Crystal	Symmetry	Theory	Shear modulus [GPa]	E-modulus [GPa]	Poisson's ratio	Mass density [g/cm3]	Bulk modulus of elasticity [GPa]	AU	lab value
orthorhombic Mn2B	Fddd	r²SCAN	181	427	0.18	7.29	221	0.02	density 7.19 g/cm³ (orthorhombic, FeCrB type, single crystal, X-ray diffraction)
Al3MgLa	I-4m2	r²SCAN	41.6	103	0.24	3.61	64.9	0.17	-